First-principles data

[ωB97M-V//ωB97X-D3(BJ)] gas-phase formation of W(CH₃)₄F₂ and Al(CH₃)₂F from W(CH₃)₃F₃ and Al(CH₃)₃ via ligand exchange (remark: not checked against measurements): transition-state enthalpy at 298 K (relative to the separated reactants, singlet path, step 2 of 2) = -75.9 kJ/mol
[DFT-PBEsol] 4H-carborundum [P6₃mc], Ti_C center, 4H polytype, off-site Ti_C(h) resembling Ti_i next to V_C, charge state +1, 1 unpaired electron (remark: from a small supercell, whose images affect the defect strongly): distance from Ti to C (the 2 nearest C among the neighbors of Ti and of its starting site) = 2.18 Å, stretching force constant between Ti and C (the 2 nearest C among the neighbors of Ti and of its starting site) = 7.2 eV/Å², distance from Ti to Si (the nearest Si among the neighbors of Ti and of its starting site) = 2.20 Å, stretching force constant between Ti and Si (the nearest Si among the neighbors of Ti and of its starting site) = 15.8 eV/Å², distance from Ti to Si (the 2nd to 3rd nearest Si among the neighbors of Ti and of its starting site) = 2.30 Å, stretching force constant between Ti and Si (the 2nd to 3rd nearest Si among the neighbors of Ti and of its starting site) = 11.9 eV/Å²